r²SCAN run on Rb4BeO3 (P-1) finished: electron effective mass at 8° from [110] = 0.43 mₑ, electron effective mass at 20° from [1−10] = 0.47 mₑ, electron effective mass at 20° from [1−11] = 0.51 mₑ
r²SCAN run on rhombohedral Bi2NaSbO6 (R3) finished: electron mass m* in the basal (ab) plane = 1.9 mₑ, electron effective mass along c = 0.86 mₑ
r²SCAN+rVV10 run on orthorhombic InScZnTe3 (Cmcm) finished: electron effective mass along [100] = 0.50 mₑ, electron mass parallel to the b-axis = 0.59 mₑ, electron effective mass along c = 0.77 mₑ
r²SCAN run on rhombohedral ordered LiCd0.5Zn0.5P (R3m) finished: electron mass m* in the basal (ab) plane = 0.16 mₑ, electron effective mass along c = 0.17 mₑ
r²SCAN run on LaTiS3 (Pnma) finished: electron mass parallel to the b-axis = 0.62 mₑ, electron effective mass along [100] = 1.3 mₑ, electron effective mass along c = 2.8 mₑ
r²SCAN+U+rVV10 run on orthorhombic NH4MnPO4·H2O (Pnma) finished: electron mass parallel to the b-axis = 0.46 mₑ, electron effective mass along [100] = 0.48 mₑ, electron effective mass along c = 0.49 mₑ
r²SCAN+rVV10 run on tetragonal TlCs2SbO4 (I-4) finished: electron mass m* in the basal (ab) plane = 1.5 mₑ, electron effective mass along c = 0.66 mₑ
r²SCAN+rVV10 run on monoclinic RuHgCsBr6 (C2) finished: electron mass parallel to the b-axis = 12 mₑ, electron effective mass at 2° from [101] = 20 mₑ
r²SCAN+rVV10 run on Mg3Te2Se (Cc) finished: electron effective mass at 8° from the a axis = 0.21 mₑ, electron mass parallel to the b-axis = 0.21 mₑ, electron m* at 8° relative to the a–b plane normal = 0.21 mₑ
r²SCAN+U run on rhombohedral AlIn2FeO6 (R3) finished: electron mass m* in the basal (ab) plane = 8.9 mₑ, electron effective mass along c = 29 mₑ
r²SCAN run on tetragonal LiGaSe2O6 (I-42d) finished: electron mass m* in the basal (ab) plane = 3.6 mₑ, electron effective mass along c = 3.4 mₑ
r²SCAN run on monoclinic MoSrBa2O6 (P2_1/c) finished: electron mass parallel to the b-axis = 0.86 mₑ, electron effective mass at 12° from the a axis = 0.95 mₑ, electron m* at 12° relative to the a–b plane normal = 1.4 mₑ